First-principles data

An O atom (bonded to 2 In and 1 Ga; 3.34 Å from the defect) at an O vacancy holding one H (charge -1; as H on metal; the missing O was bonded to 3 In and 1 Ga; nearest metals Ga at 1.5 Å, Zn at 1.9 Å, Ga at 2.2 Å, Zn at 3.2 Å and Ga at 3.3 Å) in a-InGaZnO$_4$ was studied in HSE06 on r2SCAN geometries (remark: such values missed their lab check; a learned potential made the glass; metals trap two of the electrons, and in HSE06 such forms are almost never as stable as charge +1), where its ¹⁷O C_Q equals 5.62 MHz.

An O atom (bonded to 3 In and 1 Zn at 1.98 to 2.26 Å) in amorphous mixed oxide of indium, gallium and zinc in the atomic proportions 2:2:1 (pristine structure from quench run 2) was studied in DFT (r2SCAN) (remark: such values missed their lab check; a learned potential made the glass), where its ¹⁷O C_Q equals 2.87 MHz and its EFG asymmetry parameter η equals 0.88.